ReMoSSe₃ (space group P3m1, trigonal) / rev-vdW-DF2 / formation energy per atom -0.47 eV/atom
HfZrC₂ (space group R3̄m, rhombohedral), -3.6% biaxial strain in the (0001) plane / PBEsol / cell volume per atom 11.8 Å3/atom
SiPb (space group I4̄m2, tetragonal), on the lattice of SiSn / RPBE / electronic density of states near the Fermi level (within about 0.2 eV) 0.402 states/eV per atom / avg. Fermi velocity v_F 12.87 10⁵ m/s
TiTaRuCu (space group F4̄3m, cubic) / PBE / lattice parameter a 6.244 Å / theoretical density 10.73 g/cm³ / mean distance to the closest neighbouring atom 2.704 Å / shortest Cu–neighbor distance in the first coordination shell 2.704 Å / maximum first-shell bond length around copper 2.704 Å
La2HfN2O2 (space group P-6m2) / r2SCAN / formation energy per atom -2.49 eV/atom
Al₄C₂Ge (space group R3m, rhombohedral), at 4 GPa / LDA / electronic density of states near the Fermi level (within about 0.2 eV) 0.251 states/eV per atom
TaSiC₂ (space group P6₃mc, hexagonal) / PBEsol / DOS at the Fermi level 0.365 states/eV per atom
WC-type MoN, -1.5% biaxial strain in the (0001) plane / PBEsol (remark: without LO-TO splitting) / top zone-centre optical mode 532 1/cm
MnZnO₃ (space group R32, rhombohedral) / PBEsol / highest spin moment of any atom 2.241 Bohr magnetons
ZrSiC₂ (space group R3m, rhombohedral) / HSE06 / theoretical minimum direct band gap 1.731 eV
PbSnNb₂O₆ (space group P4/mmm, tetragonal), +0.8% biaxial strain in the (100) plane / PBE / theoretical band gap 0.00 eV
AlB₂ (space group P6/mmm, hexagonal), -1.5% biaxial strain in the (0001) plane / PBEsol / cell volume per atom 8.2 Å3/atom
SnZrGe₂O₈ (space group Pmm2, orthorhombic) / PBEsol / theoretical density 6.230 g/cm³ / mean distance to the closest neighbouring atom 1.933 Å / lattice parameter a 3.214 Å / cell parameter along the b axis 3.636 Å / unit-cell edge length c 11.02 Å / average Ge-site bond length (4 nearest neighbors) 1.905 Å
Nb₄AsP₃ (space group P1, triclinic) / r²SCAN+rVV10 (remark: doubtful: it includes the strain energy of another functional's geometry) / formation energy per atom -1.04 eV/atom
Sc₄InN₅ (space group Immm, orthorhombic) / PBEsol / theoretical minimum direct band gap 0.717 eV
AuAgSn₃ (space group C2, monoclinic), +1.2% shear strain between [001] and [010] / PBE+D3(BJ) / electronic density of states near the Fermi level (within about 0.2 eV) 0.373 states/eV per atom